{"compound": "YNiSb", "space_group": "P63/mmc", "method": "r2SCAN", "unscreened free-electron (Drude) plasma energy [eV]": 2.86, "minimum Drude plasma frequency over polarization directions [eV]": 2.54, "lowest plasmon energy ħω_pl [eV]": 15.75, "solar absorptance of an opaque sample [%]": 54, "light transmittance τv of a 10 nm layer [%]": 39, "bandwidth of hyperbolic dispersion [eV]": 0.04}
{"compound": "YMgAu2Al2", "space_group": "P-3m1", "method": "r2SCAN", "unscreened free-electron (Drude) plasma energy [eV]": 5.59, "minimum Drude plasma frequency over polarization directions [eV]": 4.62, "lowest plasmon energy ħω_pl [eV]": 13.67, "localised surface plasmon Q factor (−ε1/ε2) for 633 nm light": 0.50, "solar absorptance of an opaque sample [%]": 38, "light transmittance τv of a 10 nm layer [%]": 40}